At the r2SCAN+SOC level, Cu5Ag (space group F-43m) shows an energy of formation of 0.1 eV/atom.
According to DFT-PBEsol, cubic Li₂MgIn (space group Fm3̄m) has an electron-phonon coupling constant λ of 0.378 and an electrons' mean free path at 300 K of 13.02 nm.
According to rVV10, CdI2-type HfS₂ (+4.5% shear strain between [1-100] and [11-20]) has a lowest optical phonon at the zone centre (negative if imaginary) of 127.6 cm⁻¹, a mean lattice thermal conductivity at 300 K of 10.02 W/(m K), a lattice thermal conductivity across the c axis at 300 K of 13.52 W/(m K) and a mean lattice thermal conductivity at 300 K with a single isotope of each element of 10.07 W/(m K).
According to DFT-PBEsol, cubic Sc₃CPb (space group Pm3̄m) has a bulk modulus of 105 GPa.
At the HSE06+D3(BJ) level, HfTiSe2Te2 (space group P-3m1) (+1.5% uniaxial strain along [11-20]) shows a density of states within about 0.2 eV of the Fermi level of 0.285 states/eV per atom, an energy relative to the unstrained cell of 1.803 meV/atom and a uniaxial stress, positive in tension of 1.585 GPa.
At the DFT-PBEsol level, orthorhombic Ag₂In (space group Immm) shows a density of 9.938 g/cm³, a mean distance to the nearest neighbour of 2.891 Å, a lattice constant a of 3.250 Å, a lattice constant b of 3.784 Å, a lattice constant c of 8.984 Å and a mean distance from the Ag site to its 12 nearest neighbours of 2.977 Å.
According to DFT-HSE06, orthorhombic AgPS (space group Pnma) (+2.4% biaxial strain in the (001) plane, other dimensions held) has a theoretical smallest direct gap of 0.914 eV, an energy relative to the unstrained cell of 8.636 meV/atom and a mean in-plane stress, positive in tension of 2.554 GPa.
According to r2SCAN+D3(BJ), monoclinic ordered Ca₂Zn₀.₅Cd₀.₅As₂ (space group Cm) has a mean electronic relative permittivity of 9.193 and a long-wavelength refractive index (mean over directions) of 3.032.